First-principles data

Compound	Space group	Theory	Result
CaAgScS3	P21/m	DFT-HSE06	calculated E_g (direct) 1.67 eV; calculated band gap including spin-orbit coupling 1.54 eV
TlGa3I4	Cmmm	r²SCAN+rVV10	formation enthalpy -0.37 eV/atom
Nb2MoIn	P4/mmm	DFT-r2SCAN	unscreened free-electron (Drude) plasma energy 4.28 eV; unscreened plasma energy (minimum over polarisation directions) 3.20 eV; lowest plasmon excitation energy 17.76 eV; percentage of solar radiation absorbed by an opaque slab 42 %; luminous transmittance of a 10 nm thick film 13 %; width of the hyperbolic region 0.00 eV
MnPtSnO6	P42nm	DFT-HSE06	largest unsigned sphere-projected magnetic moment among manganese sites 2.65 Bohr magnetons
Nb2PtZn	Pmmm	DFT-r2SCAN	CIELAB lightness L* 79; a* value 1; CIELAB yellow-blue coordinate b* 2; CIELAB chroma C* 2
Ca2Au3Al4Ge2	Cmmm	DFT-r2SCAN	unscreened free-electron (Drude) plasma energy 5.12 eV; unscreened plasma energy (minimum over polarisation directions) 3.65 eV; lowest plasmon excitation energy 14.16 eV; quasi-static Q_LSPR (−ε_1/ε_2) at 633 nm 0.28; percentage of solar radiation absorbed by an opaque slab 40 %; luminous transmittance of a 10 nm thick film 42 %
LiPb2B5O10	P21/m	DFT-r2SCAN	E_hull 0.0 meV/atom; crystal binding energy relative to isolated atoms 6.03 eV/atom; mass density 5.17 g/cc; formation energy per atom including spin-orbit coupling -2.296 eV/atom
Cs2GeSe3	C2/m	r²SCAN+rVV10	elastic stiffness constant C11 26.7 GPa; elastic stiffness constant C12 3.6 GPa; elastic stiffness constant C13 11.8 GPa; elastic stiffness constant C22 37.7 GPa; elastic stiffness constant C23 7.0 GPa; elastic stiffness constant C33 36.5 GPa